| crystal | space group | method | result | measured |
|---|---|---|---|---|
| tetragonal LuCo2Ge2 | I4/mmm, tetragonal | r2SCAN | density 9.69 g/cm³; energy above competing phases -51 meV/atom; cohesive energy 4.80 eV/atom; states at Fermi level 0.42 per eV per atom | - |
| orthorhombic Rb2NaVO4 | Cmc21, orthorhombic | r2SCAN | formation energy -2.3 eV/atom | - |
| Ni9O10 | P4/m | r²SCAN+U | volume 9 Å³/atom | - |
| orthorhombic RbAuSe2 | Pmmm, orthorhombic | HSE06 | calculated band gap 0.7 eV | - |
| tetragonal Cs4CrP3 | I4/m, tetragonal | r²SCAN+rVV10 | largest atomic moment 2.59 μB; magnetisation 0.08 T; size of the spin polarisation at Fermi level 100 %; lead of parallel spins over the best other order 29.7 meV per magnetic atom | - |
| hexagonal LiLaSbH | P-6m2, hexagonal | PBE | volume 19 Å³/atom | - |
| AgPN2 | I-42d | r2SCAN | formation energy -0.2 eV/atom | - |
| triclinic RbICl | P-1, triclinic | PBE | volume 65 Å³/atom | - |
| tetragonal LiPdPtAs | P4/nmm, tetragonal | PBE | formation energy -0.4 eV/atom | - |
| orthorhombic Co6Ga2Se6S3 | F222, orthorhombic | r2SCAN | density 4.95 g/cm³; cohesive energy 3.90 eV/atom | - |
| IrPSe | P213 | r2SCAN | density 10.13 g/cm³; energy above competing phases 18 meV/atom; cohesive energy 5.09 eV/atom | density 10.3 g/cm³ (pyrite type, 298 K, ordered, X-ray density) |
| hexagonal Li2Pt | P63/mmc, hexagonal | r2SCAN | net magnetic moment 0.0 μB/atom | - |
| tetragonal TcClF3 | P-4c2, tetragonal | r2SCAN | formation energy -2.0 eV/atom | - |
| LiMn2AgAs2 | P4/nmm | HSE06 | largest atomic moment 4.27 μB; magnetisation 0.00 T; lead of parallel spins over the best other order -304 meV per magnetic atom | - |
| LiCuMnS2 | Fdd2 | r2SCAN | density 3.56 g/cm³; cohesive energy 3.86 eV/atom | - |
| ilmenite CdTiO3 | R-3 | r2SCAN | electronic permittivity by r2SCAN 5.18 | - |